Computed values

formula  space group  case  method  remark  result
Ni3Ru4  -  slab cut parallel to the (100) plane, about 8 Å thick ({221} on the underlying cubic axes), with Ir for the outermost Ru  HISS  -  vacuum work function 4.88 eV
GaAlSiO5  No. 36  -  MACE-MPA-0 (machine-learned potential)  -  mean atomic volume 9.9 Å^3/atom
Co2NiCu  P3m1  (11-20) surface, 6.2 Å film  GGA-PBEsol  -  magnetic moment 1.01 Bohr magnetons per atom
Cs2Se (dicesium selenide)  No. 43  (010) face, 14.4 Å film  HSE  -  electron affinity 0.71 eV
Zn2Fe  No. 139  (110) face, 3.6 Å film  MACE-MPA-0 (machine-learned potential)  -  E_surf 1.23 J/m2
Ca2ZrSnP3N  Pm  -  HSE  doubtful: it includes the strain energy of another functional's geometry  E_f -0.86 eV/atom
V3Cr2  I4/mmm  Fe substituting for Cr, 1 in 10  r²SCAN+rVV10  -  DOS within ~0.4 eV of E_F 1.034 states/eV per atom
Co4Fe3  No. 139  (001) face, 9.8 Å film  AM05  doubtful: it includes the strain energy of another functional's geometry  E_surf 2.97 J/m2
HfZrTa4  F-43m  -  BEEF-vdW  -  DOS within ~0.4 eV of E_F 1.883 states/eV per atom
Mn2PbCl6  No. 162  (11-20) face, 12.9 Å film  HSE  -  E_surf 0.17 J/m2
Ga8CuMg2  No. 65  In_Ga defect (site 1 of 3), 1 in 24  r²SCAN+D4  -  substitutional energy 0.12 eV
La2AuCu4Sn3  C222  -  r²SCAN  -  a 6.346 Å; unit-cell edge length b 6.371 Å; lattice parameter c 10.35 Å
AlZnAg2Y4  No. 166  (10-10) face, 7.3 Å film  r²SCAN  -  E_surf 1.26 J/m2
Cu3Sr  -  slab cut parallel to the (11-20) plane, about 10 Å thick, with Zn for the outermost Cu  GGA-PBEsol  -  vacuum work function 3.38 eV
Cu2GdSi2  No. 139  (100) face, 5.9 Å film  MACE-MPA-0 (machine-learned potential)  -  E_surf 1.48 J/m2
Co6Nb5Ta2  No. 166  -  MACE-MPA-0 (machine-learned potential)  -  mean atomic volume 14.5 Å^3/atom